Task: estimate the rev-vdW-DF2 result for the reaction Ir(Me-amd)(CO)2* + O* → Ir(CH3NC(CH3)NCH2)(CO)2* + OH* on Ir(111) precovered with 7.4 O per nm² (1.61 nm² cell, Me-amd: N,N'-dimethylacetamidinate) (remark: this method missed its lab check on clean surfaces' barriers).
Answer: E_act vs. separately adsorbed reactants 0.97 eV